Calculated properties

reaction Ru(cod)(CO)3* + O* → Ru(cod)(CO)2* + CO2* on Ru(0001), cod: 1,5-cyclooctadiene
functional: rev-vdW-DF2
remark: this method missed its lab check; a ligand is bound by another atom than usual; only an estimate, as no saddle converged
activation barrier from the separately adsorbed reactants: 1.92 eV

conversion of adsorbed CH$_2$ and adsorbed oxygen into adsorbed CH and adsorbed OH on Mo(111)
functional: optB88-vdW//rev-vdW-DF2
remark: the same calculation in rev-vdW-DF2 missed its lab check
activation barrier from the separately adsorbed reactants: 0.79 eV